Calculated properties

| Compound | Method | Adsorption-induced change in zero-point energy [eV] | Adsorbate net charge from Bader charge analysis [e] | Work function change upon adsorption at one adsorbate per 1.12 nm² [eV] | Highest harmonic vibrational frequency of the adsorbate [cm^-1] |
|---|---|---|---|---|---|
| CH3CH2C(O)CHCHCCH* on Mo(110) | rev-vdW-DF2 | -0.03 | -2.11 | -0.70 | 3026 |